At the B1WC level, C14H18Br2At2N2 [P-1] (ε_[100] = +1.5%, uniaxial) shows a calculated band gap Eg of 3.44 eV.